{"formula": "CaZnOSe", "sg": "P63mc", "xc": "r²SCAN", "cell volume per atom [Å³ per atom]": 18.7}
{"formula": "C18H8Ag3N3O3", "sg": "C2/c", "xc": "r2SCAN+rVV10", "cell volume per atom [Å³ per atom]": 12.1}
{"formula": "Sr3Pd3Au", "sg": "C2/m", "xc": "r²SCAN", "cell volume per atom [Å³ per atom]": 26.3}
{"formula": "Ca2LaSiN", "sg": "P4/mmm", "xc": "r²SCAN", "cell volume per atom [Å³ per atom]": 23.0}
{"formula": "K3CdPu2O9", "sg": "P-3m1", "xc": "r²SCAN", "cell volume per atom [Å³ per atom]": 15.1}
{"formula": "LaCo2Ge2", "sg": "I4/mmm", "xc": "r²SCAN", "cell volume per atom [Å³ per atom]": 17.3}
{"formula": "Cu7V6O19", "sg": "P-1", "xc": "r2SCAN+U", "cell volume per atom [Å³ per atom]": 10.7}
{"formula": "Np2SnF11", "sg": "Ibam", "xc": "r2SCAN+U", "cell volume per atom [Å³ per atom]": 16.1}
{"formula": "La2Y2O", "sg": "P4/mmm", "xc": "r2SCAN+rVV10", "cell volume per atom [Å³ per atom]": 26.5}
{"formula": "Cr3VTe8", "sg": "P-1", "xc": "r2SCAN+rVV10", "cell volume per atom [Å³ per atom]": 26.6}
{"formula": "Sc2Pt2Bi", "sg": "P4/mbm", "xc": "r²SCAN", "cell volume per atom [Å³ per atom]": 19.9}
{"formula": "YIr4In", "sg": "F-43m", "xc": "r²SCAN", "cell volume per atom [Å³ per atom]": 17.4}
{"formula": "Hf2In3", "sg": "P4/m", "xc": "r²SCAN", "cell volume per atom [Å³ per atom]": 21.6}
{"formula": "Cd4Be3Si3O12S", "sg": "P-43n", "xc": "r²SCAN", "cell volume per atom [Å³ per atom]": 13.2}
{"formula": "La2Pd3InGa4", "sg": "P-4m2", "xc": "r²SCAN", "cell volume per atom [Å³ per atom]": 20.4}
{"formula": "Ba10Ge7O3", "sg": "P-6m2", "xc": "r²SCAN", "cell volume per atom [Å³ per atom]": 30.8}
{"formula": "Yb(BH4)2", "sg": "Fddd", "xc": "r²SCAN", "cell volume per atom [Å³ per atom]": 9.1}
{"formula": "KFeSeS", "sg": "C2", "xc": "r2SCAN+rVV10", "cell volume per atom [Å³ per atom]": 25.6}
{"formula": "Sr2Pt3Sn", "sg": "R-3m", "xc": "r²SCAN", "cell volume per atom [Å³ per atom]": 21.4}
{"formula": "CoRuRh6", "sg": "P4/mmm", "xc": "r²SCAN", "cell volume per atom [Å³ per atom]": 13.4}
{"formula": "MgZrZn2", "sg": "P4/mmm", "xc": "r²SCAN", "cell volume per atom [Å³ per atom]": 17.7}
{"formula": "Pd2Pt8Sb", "sg": "C2/m", "xc": "r²SCAN", "cell volume per atom [Å³ per atom]": 15.6}
{"formula": "Tm3Rh4Ge13", "sg": "Pm-3n", "xc": "r²SCAN", "cell volume per atom [Å³ per atom]": 17.7}
{"formula": "Sc6Ni2Ag", "sg": "Immm", "xc": "r²SCAN", "cell volume per atom [Å³ per atom]": 19.9}